Calculated properties

We ran r²SCAN+rVV10 on a surface Ru atom (bonded to 9 Ru, and to O of the adsorbate; 1.2 Å below the adsorbate-free surface's top heavy atom) beside intact adsorbed tBuOH on Ru(0001), with a quarter layer of O in hcp hollows (2×2) (coverage 0.99 per nm²) and found that its shortest bond length Ru-Ru is 2.58 Å, its longest bond length Ru-Ru is 2.72 Å and its bond length Ru-O (to the adsorbate) is 2.23 Å.